Simulation summary

When Y2Co3Rh (space group #166) is calculated with DFT (r2SCAN) (remark: not the ground state), the magnetic moment is 0.63 μ_B/atom.

We ran DFT-PBEsol on a (10-11)-oriented surface of Au2AgSn4 (space group #166) (11.6 Å thick layer) and found that its surface energy γ is 0.59 J/m2.

We ran PET-OMAD-S (machine-learned potential) on a (10-10)-oriented surface of MgHfSn2 (space group #166) (4.8 Å thick layer) and found that its surface energy γ is 0.88 J/m2.

We ran PET-OMAD-S+D3(BJ) (machine-learned potential) on a (001)-oriented surface of Cs2TlVSe4 (space group #121) (11.5 Å thick layer) and found that its surface energy γ is 0.42 J/m2.

When a P-for-C substitution (P_{C}) (next to 3 Ta and 3 Ti) in TaTi2C3 (space group #164) (substitution level 1/12) is calculated with hybrid DFT (HSE06), the substitutional energy is 1.76 eV.

We ran hybrid DFT (HSE06) on a neutral Pb vacancy (next to 5 Se and 1 Te) in Pb5CdSe3Te3 (space group P1) (24-atom cell, from the pure elements) (remark: doubtful: it includes the strain energy of another functional's geometry) and found that its defect formation energy is 2.08 eV.

When a (11-20)-oriented surface of wurtzite gallium(III) phosphide (space group #186) (7.7 Å thick layer) is calculated with rVV10, the electron affinity is 3.96 eV. When GaP (cubic, F-43m) is measured, the electron affinity is 4 eV.

When a (10-10)-oriented surface of Sc4PtCu2Ga (space group #166) (5.3 Å thick layer) is calculated with r2SCAN+SOC, the mean density of states in a window of roughly ±0.2 eV centred on EF is 0.778 states/eV per atom.